Compound  Case  Method  Remark  Result
gas-phase silylation reaction Co(CH2CHCH2)(CO)3 + SiHCl3 → Co(SiCl3)(CO)3 + CH3CHCH2  -  ωB97M-V//ωB97X-D3(BJ)  not checked against measurements; an atom bridges the metal and another atom in the product  ΔH of reaction at 298 K 15.9 kJ mol⁻¹; Δ_rG(100 °C, 1 bar) 9.7 kJ mol⁻¹; Δ_rG(200 °C, 1 bar) 8.6 kJ mol⁻¹; Δ_rG(300 °C, 1 bar) 7.6 kJ mol⁻¹; Δ_rG(400 °C, 1 bar) 6.7 kJ mol⁻¹
gas-phase oxidative addition IrCp + CH3CH2I → Ir(C2H5)CpI  -  PW6B95-D3(BJ)//ωB97X-D3(BJ)  the same calculation in ωB97M-V missed its lab check on transition metals' reaction enthalpies; strong spin-orbit coupling is left out  ΔH of reaction at 298 K -384.4 kJ mol⁻¹
abstraction Al(CH3)2Cl(g) + CF3(g) → Al(CH2)(CH3)Cl(g) + CHF3(g)  -  ωB97M-V//ωB97X-D3(BJ)  -  ΔH of reaction at 298 K -31.2 kJ mol⁻¹; Δ_rG(100 °C, 1 bar) -29.5 kJ mol⁻¹; Δ_rG(200 °C, 1 bar) -29.5 kJ mol⁻¹; Δ_rG(300 °C, 1 bar) -29.6 kJ mol⁻¹; Δ_rG(400 °C, 1 bar) -29.7 kJ mol⁻¹
the gas-phase protolysis Pt(MeCp)(CH3)2(OH) + H2O → Pt(MeCp)(CH3)(OH)2 + CH4  -  PW6B95-D3(BJ)//ωB97X-D3(BJ)  the same calculation in ωB97M-V missed its lab check on transition metals' reaction enthalpies  ΔH of reaction at 298 K 22.6 kJ mol⁻¹
homogeneous gas-phase protolytic reaction between TaCl4I and HI producing TaCl3I2 and HCl  -  ωB97M-V//ωB97X-D3(BJ)  this method missed its lab check on transition metals' reaction enthalpies  ΔH of reaction at 298 K 16.6 kJ mol⁻¹; Δ_rG(100 °C, 1 bar) 18.0 kJ mol⁻¹; Δ_rG(200 °C, 1 bar) 18.6 kJ mol⁻¹; Δ_rG(300 °C, 1 bar) 19.2 kJ mol⁻¹; Δ_rG(400 °C, 1 bar) 19.8 kJ mol⁻¹
homogeneous gas-phase protolytic reaction between SiH(CH3)3 and CH3SH producing Si(CH3)3(SCH3) and H2  -  PW6B95-D3(BJ)//ωB97X-D3(BJ)  -  ΔH of reaction at 298 K -53.9 kJ mol⁻¹
the gas-phase protolysis Al(CH3)3 + CH3SH → Al(CH3S)(CH3)2 + CH4  -  r2SCAN-D4//ωB97X-D3(BJ)  -  ΔH of reaction at 298 K -118.0 kJ mol⁻¹
the gas-phase oxidative addition Cu(acac) + HI → CuH(acac)I  acac: acetylacetonate  PBE0-D3(BJ)//ωB97X-D3(BJ)  the same calculation in ωB97M-V missed its lab check on transition metals' reaction enthalpies; a species has a lower, rearranged form; a species is a high-lying triplet, not what would really form  ΔH of reaction at 298 K 62.1 kJ mol⁻¹